First-principles data

r²SCAN-D4//ωB97X-D3(BJ) gives the gas-phase DEA reaction TiCl$_{3}$Br + e⁻ → TiCl$_{3}$⁻ + Br (remark: not checked against measurements) a thermochemical threshold energy at 0 K of 1.68 eV.
ωB97M-V//ωB97X-D3(BJ) gives the gas-phase electron-impact dissociative ionization AuI + e⁻ → Au⁺ + I + 2e⁻ (remark: not checked against measurements; includes a large, rough spin-orbit shift) a thermochemical threshold energy at 0 K of 11.15 eV.
B2GP-PLYP-D3(BJ)//ωB97X-D3(BJ) gives the gas-phase negative-ion formation process IrS + e⁻ → S⁻ + Ir (remark: not checked against measurements; includes a large, rough spin-orbit shift) a thermochemical threshold energy at 0 K of 2.33 eV.
r²SCAN-D4//ωB97X-D3(BJ) gives the gas-phase dissociative ionization e⁻ + GaMe(NHMe) → GaMe⁺ + NHMe + 2 e⁻ (remark: not checked against measurements) a thermochemical threshold energy at 0 K of 9.57 eV.
ωB97M-V//ωB97X-D3(BJ) predicts that the gas-phase dissociative electron attachment e⁻ + CrO2Br2 → CrOBr2 + O⁻ (remark: not checked against measurements; unsure, as CCSD(T) disagrees; the double hybrid and the other functionals disagree) has a thermochemical threshold energy at 0 K of 1.95 eV.
r²SCAN-D4//ωB97X-D3(BJ) predicts that the gas-phase dissociative ionization e⁻ + Ga(OMe)2 → Ga(OMe)⁺ + OCH3 + 2 e⁻ (remark: not checked against measurements) has a thermochemical threshold energy at 0 K of 10.51 eV.
ωB97M-V//ωB97X-D3(BJ) predicts that the gas-phase dissociative ionization e⁻ + Mg(thd) → Mg⁺ + thd + 2 e⁻ (thd: 2,2,6,6-tetramethyl-3,5-heptanedionato) (remark: not checked against measurements) has a thermochemical threshold energy at 0 K of 10.86 eV.
B2GP-PLYP-D3(BJ)//ωB97X-D3(BJ) predicts that the gas-phase dissociative electron attachment e⁻ + acnac → CH3C(O)CHC(CH3)N⁻ + CH3 (parent molecule: the neutral radical of the 4-methylamino-3-penten-2-onato ligand) (remark: not checked against measurements) has a thermochemical threshold energy at 0 K of 0.66 eV.
ωB97M-V//ωB97X-D3(BJ) gives the gas-phase dissociative ionization e⁻ + Rh(hfac) → Rh + hfac⁺ (rearranged) + 2 e⁻ (hfac: hexafluoroacetylacetonato) (remark: not checked against measurements; a ground state's spin is unsure; an atom's spin-orbit lowering may be too small) a thermochemical threshold energy at 0 K of 13.84 eV.
CCSD(T)//ωB97X-D3(BJ) gives the gas-phase dissociative electron attachment e⁻ + StBu → tBu⁻ + S (parent molecule: tert-butanethiyl radical) (remark: not checked against measurements) a thermochemical threshold energy at 0 K of 2.95 eV.
PBE0-D3(BJ)//ωB97X-D3(BJ) predicts that the gas-phase dissociative electron attachment e⁻ + SeO(OH)2 → Se(OH)2 + O⁻ (remark: not checked against measurements) has a thermochemical threshold energy at 0 K of 2.70 eV.
ωB97M-V//ωB97X-D3(BJ) predicts that the electron-impact fragmentation of B(GeH$_{3}$)Cl$_{2}$ gas into the cation B(GeH$_{3}$)Cl⁺ and the atomic anion Cl⁻ (remark: not checked against measurements) has a thermochemical threshold energy at 0 K of 8.26 eV.
PBE0-D3(BJ)//ωB97X-D3(BJ) predicts that the gas-phase ion-pair formation e⁻ + SiCpCl3 → SiCl3⁻ + Cp⁺ + e⁻ (remark: not checked against measurements) has a thermochemical threshold energy at 0 K of 8.51 eV.
B2GP-PLYP-D3(BJ)//ωB97X-D3(BJ) gives the gas-phase dissociative ionization e⁻ + HfCpMe3 → HfCpMe2⁺ + CH3 + 2 e⁻ (remark: not checked against measurements) a thermochemical threshold energy at 0 K of 9.28 eV.
r²SCAN-D4//ωB97X-D3(BJ) predicts that C$_{2}$H$_{3}$F⁺ formation from gas-phase CH$_{2}$FCHF (e⁻ + CH$_{2}$FCHF → C$_{2}$H$_{3}$F⁺ + F + 2e⁻) (parent molecule: 1,2-difluoroethyl radical) (remark: not checked against measurements) has a thermochemical threshold energy at 0 K of 12.18 eV.
B2GP-PLYP-D3(BJ)//ωB97X-D3(BJ) gives the gas-phase dissociative ionization e⁻ + IrCp(CO)(SMe2) → Ir(CO)(SMe2)⁺ + Cp + 2 e⁻ (remark: not checked against measurements; a ground state's spin is unsure) a thermochemical threshold energy at 0 K of 11.23 eV.
ωB97M-V//ωB97X-D3(BJ) gives the gas-phase dissociative ionization e⁻ + BCl(NEt2) → BCl + NEt2⁺ (rearranged) + 2 e⁻ (remark: not checked against measurements) a thermochemical threshold energy at 0 K of 8.61 eV.
PBE0-D3(BJ)//ωB97X-D3(BJ) gives dissociative electron attachment to gas-phase SOF yielding O⁻ and SF (remark: not checked against measurements) a thermochemical threshold energy at 0 K of 4.02 eV.
B2GP-PLYP-D3(BJ)//ωB97X-D3(BJ) gives the electron-impact fragmentation of HONO gas into the cation N(OH)⁺ and the atomic anion O⁻ (parent molecule: nitrous acid) (remark: not checked against measurements) a thermochemical threshold energy at 0 K of 13.74 eV.
r²SCAN-D4//ωB97X-D3(BJ) gives the gas-phase dissociative electron attachment e⁻ + Zn(CH2SiMe3)Cl → ZnCl + CH2SiMe3⁻ (remark: not checked against measurements) a thermochemical threshold energy at 0 K of 2.37 eV.
B2GP-PLYP-D3(BJ)//ωB97X-D3(BJ) predicts that the gas-phase ion-pair formation e⁻ + TaCl5(NHMe2) → TaCl5⁻ + HNMe2⁺ + e⁻ (remark: not checked against measurements) has a thermochemical threshold energy at 0 K of 7.14 eV.
ωB97M-V//ωB97X-D3(BJ) predicts that the gas-phase dissociative electron attachment e⁻ + OiPr → MeCHO + CH3⁻ (parent molecule: isopropoxyl radical) (remark: not checked against measurements) has a thermochemical threshold energy at 0 K of 0.24 eV.
B2GP-PLYP-D3(BJ)//ωB97X-D3(BJ) gives dissociative electron attachment to gas-phase SiF$_{2}$Cl yielding Cl⁻ and SiF$_{2}$ (remark: not checked against measurements) a thermochemical threshold energy at 0 K of -0.88 eV.
ωB97M-V//ωB97X-D3(BJ) predicts that the fragmentation of gaseous Mo(NH$_{2}$)$_{2}$ into Mo(NH$_{2}$) and NH$_{2}$⁻ upon electron capture (remark: not checked against measurements; a structure keeps a stray imaginary mode) has a thermochemical threshold energy at 0 K of 2.93 eV.
ωB97M-V//ωB97X-D3(BJ) gives the gas-phase dissociative electron attachment e⁻ + Sn(allyl)Me3 → Sn(allyl)Me2 + CH3⁻ (remark: not checked against measurements) a thermochemical threshold energy at 0 K of 2.90 eV.
PBE0-D3(BJ)//ωB97X-D3(BJ) gives the gas-phase dissociative ionization e⁻ + TeCl(OiPr) → TeCl⁺ + OiPr + 2 e⁻ (remark: not checked against measurements) a thermochemical threshold energy at 0 K of 11.02 eV.
ωB97M-V//ωB97X-D3(BJ) gives the gas-phase dissociative electron attachment e⁻ + SiMe3Cl → SiMe3⁻ + Cl (remark: not checked against measurements) a thermochemical threshold energy at 0 K of 4.23 eV.
r²SCAN-D4//ωB97X-D3(BJ) predicts that the electron-impact fragmentation of LaOCl gas into the cation LaO⁺ and the atomic anion Cl⁻ (remark: not checked against measurements) has a thermochemical threshold energy at 0 K of 6.63 eV.
PBE0-D3(BJ)//ωB97X-D3(BJ) predicts that the SnCl(OH)$_{2}$⁺ + OH + 2e⁻ channel in electron ionization of gas-phase SnCl(OH)$_{3}$ (remark: not checked against measurements) has a thermochemical threshold energy at 0 K of 11.83 eV.
ωB97M-V//ωB97X-D3(BJ) gives the gas-phase dissociative ionization e⁻ + Si(NH2)(NMe2)3 → Si(NMe2)3 + NH2⁺ + 2 e⁻ (remark: not checked against measurements) a thermochemical threshold energy at 0 K of 15.94 eV.
ωB97M-V//ωB97X-D3(BJ) gives the gas-phase dissociative electron attachment e⁻ + GaH2(NHMe) → GaH(NHMe)⁻ + H (remark: not checked against measurements) a thermochemical threshold energy at 0 K of 2.20 eV.
r²SCAN-D4//ωB97X-D3(BJ) gives the gas-phase dissociative ionization e⁻ + Mo(CO)5(PMe3) → Mo(CO)4(PMe3)⁺ + CO + 2 e⁻ (remark: not checked against measurements) a thermochemical threshold energy at 0 K of 9.22 eV.